Mg2LuLaFe2 (Pnma); GGA-PBE; largest local magnetic moment (spin contribution) 2.030 μ_B
HfTi2VO8 (hafnium titanium vanadium oxide) (Cm, #8), -1.5% (001) biaxial strain; GGA-PBE; largest local magnetic moment (spin contribution) 0.918 μ_B; E_strained − E_unstrained 5.666 meV atom⁻¹; direction-averaged in-plane stress σ_ip (positive for tension) -4.566 GPa